DFT results

Compound, Space group, Method, Remark, Single-crystal elastic constant C13 [GPa], Single-crystal elastic constant C33 [GPa], Single-crystal elastic constant C44 [GPa], Maximum local spin moment [μ_B], ν (Hill average), Polycrystalline longitudinal sound velocity [km s⁻¹]
Co2Pd2Fe, "I4mm, #107", r2SCAN meta-GGA, doubtful: it relaxed to a cell whose proportions differ from the given one's by over 8%, 185.3, 211.8, 110.1, 3.218, 0.369, 5.068